At the DFT (PBE) level, Pt4Pd2Si3 (Amm2) shows an average DOS within approximately ±0.4 eV of the Fermi level of 0.216 states/eV per atom.
At the DFT (PBEsol) level, the (010) facet of tungsten titanium iridium oxide (WTiIr2O8) (Immm, No. 71) (9.7 Å film) shows a surface formation energy of 1.56 J/m2.
At the PET-MAD-S 1.6 (machine-learned potential) level, Cd6Hg2MgZnTe10 (Pm) shows a K_0 of 39 GPa.
According to MS2, Ge2SnSiO8 (Immm, No. 71) (remark: doubtful: it includes the strain energy of another functional's geometry) has a GeSiO4–GeSnO4 mixing energy (Cmmm endmembers as reference) of 37.14 meV per atom.